When an isolated slab of 7 cation layers cleaved from bulk α-Al2O3 (corundum, R-3c) along the (0001) plane (indexed on a 4.8 × 4.8 × 13.0 Å cell, 2×2 cell, bare, doped with 2 N for O and 1 O vacancy per 78 Å² cell, dopants in the outermost cation layer) is calculated with r²SCAN+rVV10 (remark: not checked against measurements), the energy to dissolve nitrogen, consuming NH3 and producing H2O is 4.269 eV per N and the E_vac offset change vs. undoped film (dopant-side face − far face) is 0.60 eV.
When a pair made of a S dopant on an O site and the H interstitial in α-quartz silica (P3221, trigonal) (charge 0, spin 1/2, about C1 symmetry, nucleus: Si with 3 O at 1.60 to 1.61 Å and 1 S at 2.08 Å, 2.91 Å from the atom with the most spin) is calculated with r²SCAN on HSE06 geometries (remark: this charge is never the stable one), the spin-up minus spin-down electron count in the atom's Voronoi cell is 0.009 electrons.
When the reaction Rh(C2H4)2(acac)* → Rh(C2H4)2* + acac* on Rh(111) precovered with 10.2 O per nm² (1.57 nm² cell, acac: acetylacetonate) is calculated with harmonic transition-state theory on RPBE//rev-vdW-DF2 (remark: may be too fast, as any rise to the separated fragments isn't counted), the log10(reaction probability per collision from the gas) at 300 °C, site blocking by the layer ignored is -25.6.
When the reaction Fe(CO)5 → Fe(CO)4* + CO (neutral ligand's displacement) on hydroxylated m-HfO2(-111), OH_t = 2.3 nm⁻² and OH_br = 2.3 nm⁻² (t = terminal, br = bridging) (1.31 nm² supercell) is calculated with r²SCAN+rVV10, the R(Fe-O) in the transition-state geometry, new bond is 2.45 Å, the d(Fe–C) at the TS (bond cleaved) is 2.09 Å and the ν_i(TS), lower bound is 179 1/cm.
We ran HSE06 ΔSCF on r²SCAN+rVV10 geometries on a C atom (in a molecule with no bond to the surface; bonded to 2 H and 2 C) of intact adsorbed EtCOOH on Si(100)-(2×1), with one OH and one H on each dimer, and every OH on the same side of the row (coverage 0.85 per nm²) (remark: not checked against measurements; the surface is metastable, as it has a lower form; at best metastable, as a reacted form is lower) and found that its core-level C 1s binding-energy shift (relative to C bonded to 2 H and 2 C in gaseous EtCOOH) is -1.19 eV.
When the band of the O-H stretch of OH bonded to two Zn (one mode per cell) at the reacting site after the step O-H* + O-AlMe2* → (O)2AlMe* + CH4 (earlier: AlMe3 monomer binds at O-H and loses Me as CH4) on a-InGaZnO4 terminated by OH at an areal density of 6.9 nm⁻² (1.2 nm² surface cell) is calculated with rev-vdW-DF2 (remark: such values missed their lab check in r2SCAN+rVV10; one small patch, and a learned potential made the glass; the product may have lower forms), the harmonic normal-mode frequency is 3448 1/cm.
We ran PBE0-D3(BJ)/SMD//B3LYP-D4 on the oxidation of the Ge–Si bond in the SiGe cluster model Ge(OH)F2-SiH3 by H2O2 in aqueous solution (3 extra explicit H2O, [etchant] = 1 M, multistep oxidation pathway) (remark: this method missed its lab check; in ωB97M-V/SMD it lies below a neighboring minimum, so is no barrier from that side) and found that its TS2 free energy referenced to the free reactants (H-transfer step, T = 25 °C) is -24.0 kJ/mol.
When an O atom (bonded to 3 Ga; 3.63 Å from the defect) at an O vacancy holding two H (charge 0; as two H on metals; the missing O was bonded to 3 Ga; nearest metals Ga at 1.9 Å, Ga at 2.2 Å, Ga at 2.6 Å, Ga at 2.7 Å and Ga at 2.9 Å) in amorphous Ga2O3 is calculated with LAK on r²SCAN geometries (remark: such values missed their lab check; a learned potential made the glass), the ¹⁷O QCC (C_Q) is 5.06 MHz.
When the [1-12]-oriented step edge on the (110) face of iridium (Fm-3m, cubic) (vicinal model: unreconstructed (5 3 -1), single-height steps, terrace width = 4.4 Å) is calculated with RPBE on rescaled PBEsol geometries (remark: the same calculation in r2SCAN+rVV10 missed its lab check), the step energy per repeat unit along the edge is 282 meV and the step energy per unit length is 59.2 meV/Å.
We ran r²SCAN+rVV10//rev-vdW-DF2 on the reaction chd* → cyclo[CH2CHCHCHCHCH]* + H* on Mo(110) precovered with 10.7 O per nm² (1.12 nm² cell, chd: 1,3-cyclohexadiene) (remark: the same calculation in rev-vdW-DF2 missed its lab check on clean surfaces' barriers; the layer rearranges into a higher form than its reference, and a lower one may exist; the layer has a lower arrangement that the search missed) and found that its barrier height from the adsorbed reactant to the transition state is 0.35 eV.
We ran harmonic transition-state theory on RPBE//rev-vdW-DF2 on the reaction Mo(HCl)(NH2)Cl4* → Mo(NH2)Cl4* + HCl* on Mo/N-terminated β-Mo2N(001) and found that its log10 of the rate constant of the forward reaction in s⁻¹ at 200 °C is 12.7, its log10 of the rate constant of the forward reaction in s⁻¹ at 300 °C is 12.7, its log10 of the rate constant of the forward reaction in s⁻¹ at 400 °C is 12.7 and its log10 k_b (s⁻¹ per site, unit coverages) at 300 °C is -3.6.
When a pair made of a C dopant on an O site and a Sr dopant on a Zr site in monoclinic zirconia (P21/c, monoclinic) (charge +1, spin 1/2, on the O site with 3 Zr at a mean 2.09 Å, about C1 symmetry, nucleus: Zr with 6 O at 2.00 to 2.30 Å and 1 C at 2.43 Å, 2.43 Å from the atom with the most spin) is calculated with PBEsol on HSE06 geometries (remark: this charge is never the stable one), the ⁹¹Zr quadrupole coupling constant C_Q is -49.6 MHz and the spin-up minus spin-down electron count in the atom's Voronoi cell is 0.068 electrons.
When the aqueous-phase reaction of F⁻ with SiH2(SiH3)-SiH3 (Si cluster model) that breaks the Si-Si bond (extra explicit waters: 6, etchant: 1 M, mechanism: associative) is calculated with ωB97M-V/SMD//B3LYP-D4 (remark: this method missed its lab check), the gas-phase electronic term ΔE‡_gas of the Gibbs energy of activation at 25 °C is 12.6 kJ/mol, the continuum solvation component of the Gibbs free energy barrier at 25 °C is 47.2 kJ/mol, the contribution of the zero-point energy change to the free energy of activation at 25 °C is -10.7 kJ/mol, the thermal enthalpy component of the free energy barrier at 25 °C is 1.2 kJ/mol and the entropic barrier −TΔS‡ at 25 °C is 50.1 kJ/mol.
When an N atom (in a molecule with no bond to the surface; bonded to 2 C and Si) of intact adsorbed trimethyl(pyrrolidino)silane on Ru(0001) fully covered with fcc-site H (adsorbed at an areal density of 0.99/nm²) is calculated with RPBE ΔSCF on r²SCAN+rVV10 geometries (remark: its lab check passed, but had no case like this; the hole is probably overscreened in this small cell), the N 1s binding energy (referenced to the Fermi level, calibrated to one measured line) is 397.61 eV.
We ran r²SCAN ΔSCF on r²SCAN+rVV10 geometries on a surface O atom (bonded to 3 Ti, and to Ta of the adsorbate; 0.5 Å below the adsorbate-free surface's top heavy atom) beside the adsorbed product of the step Ta(NMe2)5 → Ta(NMe2)4* + NMe2* on bare anatase TiO2(101) (coverage 0.86 per nm²) (remark: its lab check passed, but had no case like this; the product may have lower forms) and found that its E_B(O 1s) (adsorbate-free surface E_vac = 0, calibrated to one experimental line) is 535.88 eV, its ΔBE(O 1s) vs. the substrate peak is 0.29 eV, its initial-state contribution to the O 1s core-level shift relative to the substrate peak is 0.24 eV and its O 1s final-state shift vs. the substrate line is 0.05 eV.
We ran DD-PBE0 on HSE06 geometries on Te on P's site next to interstitial H in zinc-blende GaP (F-43m) (charge +1, spin 1/2, about Cs symmetry, nucleus: Ga with 3 P at 2.32 to 2.36 Å, 1 H at 2.61 Å and 1 Te at 2.66 Å, 3.69 Å from the atom with the most spin) (remark: this charge is never the stable one; the isotropic part lacks core polarization) and found that its ⁶⁹Ga isotropic hyperfine coupling is 319 MHz and its ⁶⁹Ga anisotropic hyperfine parameter b (A∥ = a + 2b) is 10.4 MHz.
When a pair made of a B dopant on a Si site and a C dopant on a Si site in beta-silicon nitride (P63/m, hexagonal) (spin-polarized, total moment 1 μB at charge state -2 and 0 μB at charge state -3) is calculated with DD-r²SCAN (remark: the pair isn't bound at some charges; one vibration describes it poorly; such values missed their lab check), the electron–phonon coupling strength (Huang–Rhys factor) in charge state -2, from the geometry of charge state -3 is 33, the effective phonon energy at charge -2, -2/-3 configuration coordinate is 80 meV, the electron–phonon coupling strength (Huang–Rhys factor) in charge state -3, from the geometry of charge state -2 is 22, the effective phonon energy at charge -3, -2/-3 configuration coordinate is 93 meV and the luminescence band width at 0 K for capture of a hole by the defect with charge -3 is 0.70 eV.
We ran r²SCAN+rVV10 on the etch step (*Ge)(*GeH)2Ge• + BCl3(g) → (*Ge)(*GeH)2GeCl + BCl2(g) (the dangling bond taking Cl from BCl3) on Ge(110) with a monolayer of H (one on each outermost Ge atom) (cell area 1.36 nm²) (remark: its k-points omit Γ, so the gap may be too wide) and found that its vacuum-referenced energy of the slab's lowest unoccupied state after reaction and desorption of any volatile product is -3.07 eV.
We ran DD-PBE0 on HSE06 geometries on Mo on In's site in bixbyite In2O3 (Ia-3) (charge +1, spin 1, on the In site with 6 O at a mean 2.19 Å, about C2 symmetry, nucleus: Mo with 6 O at 2.01 to 2.16 Å, part of the defect and with the most spin) (remark: transition-metal guests' couplings missed their lab check; the orbital term is left out, and may be large) and found that its a_iso for molybdenum-95 is 86.6 MHz and its anisotropic ⁹⁵Mo hyperfine constant b (A∥ = a + 2b) is -9.63 MHz.
We ran DD-PBE0 on HSE06 geometries on a Mo dopant on a Si site in 4H-silicon carbide (P63mc, hexagonal) (4H polytype, charge 0, spin 1, on the quasi-cubic site of Si, about C3v symmetry, nucleus: Si with 4 C at 1.87 to 1.90 Å, 3.04 Å from the atom with the most spin, mean of 3 alike) and found that its spin-up minus spin-down electron count in the atom's Voronoi cell is 0.018 electrons.